Calculated properties

We ran r²SCAN on HfNbW4Zr2Si8 (Pm, No. 6) and found that its average distance from Hf to its 7 nearest neighbors is 2.672 Å and its average distance from Nb to its 7 nearest neighbors is 2.693 Å.

When HfWO4 (Pc) is calculated with PBEsol, the average distance from Hf to its 7 nearest neighbors is 2.123 Å.

We ran PBE on HfZrO4 (Pc) and found that its average distance from Hf to its 7 nearest neighbors is 2.164 Å.

We ran PBEsol on Hf3ZrS8 (P1) and found that its average distance from Hf to its 7 nearest neighbors is 2.587 Å.